Calculated properties

formula	space group	system	functional	remark	result
rutile TiO2	P42/mnm	vacancy of O, charge 0, spin 1, about C1 symmetry, nucleus: O with 3 Ti at 1.88 to 1.98 Å, 5.8 Å from the atom with the most spin	DD-PBE0 on HSE06 geometries	-	isotropic part of the ¹⁷O hyperfine tensor 3.06 MHz; b(¹⁷O) in A∥ = a + 2b -1.53 MHz; Voronoi spin population of the atom 0.016 electrons
alpha-Al2O3	R-3c	O interstitial complexed with an O interstitial (O(i)–O(i)), charge +1, spin 1/2, about C1 symmetry, nucleus: O with 4 Al at 1.84 to 2.05 Å, 2.25 Å from the atom with the most spin	r2SCAN on HSE06 geometries	in a test radical the isotropic part was over 25% off the all-electron value	isotropic part of the ¹⁷O hyperfine tensor -29.0 MHz; b(¹⁷O) in A∥ = a + 2b -18.7 MHz
α-quartz SiO2	-	substitutional C on the O site complexed with substitutional B on the Si site (C(O)–B(Si)), charge 0, spin 1/2, about C1 symmetry, nucleus: O with 2 Si at 1.61 to 1.62 Å, 2.79 Å from the atom with the most spin	PBEsol on HSE06 geometries	-	isotropic part of the ¹⁷O hyperfine tensor -5.29 MHz; b(¹⁷O) in A∥ = a + 2b -2.93 MHz; e²qQ/h for ¹⁷O -4.44 MHz; Voronoi spin population of the atom 0.018 electrons
monoclinic HfO2	-	O vacancy complexed with substitutional Sn on the Hf site (V(O)–Sn(Hf)), charge +1, spin 1/2, on the O site with 3 Hf at a mean 2.08 Å, about C1 symmetry, nucleus: O with 2 Hf at 2.01 to 2.07 Å and 1 Sn at 2.17 Å, 2.17 Å from the atom with the most spin	PBEsol on HSE06 geometries	this charge is never the stable one	isotropic part of the ¹⁷O hyperfine tensor -47.8 MHz; b(¹⁷O) in A∥ = a + 2b -17.2 MHz; e²qQ/h for ¹⁷O -2.56 MHz; Voronoi spin population of the atom 0.117 electrons
InGaZnO4	P2/m	Cr on Ga's site, Ga and Zn ordered in rows, charge +1, spin 1, about Cs symmetry, nucleus: O with 1 Cr at 1.81 Å, 1 Ga at 1.95 Å and 1 Zn at 2.06 Å, 1.81 Å from the atom with the most spin, mean of 2 alike	PBEsol on HSE06 geometries	-	isotropic part of the ¹⁷O hyperfine tensor 1.11 MHz; b(¹⁷O) in A∥ = a + 2b -5.42 MHz; e²qQ/h for ¹⁷O 5.69 MHz; Voronoi spin population of the atom 0.032 electrons
β-Ga2O3	C2/m	N on O's site next to a vacancy of O, charge 0, spin 1/2, on the O site with 3 Ga at a mean 1.91 Å and the O site with 4 Ga at a mean 2.01 Å, about Cs symmetry, nucleus: O with 3 Ga at 1.84 to 1.96 Å, 3.52 Å from the atom with the most spin, mean of 2 alike	r2SCAN on HSE06 geometries	this charge is never the stable one; in a test radical the isotropic part was over 25% off the all-electron value	isotropic part of the ¹⁷O hyperfine tensor -12.7 MHz; b(¹⁷O) in A∥ = a + 2b -1.90 MHz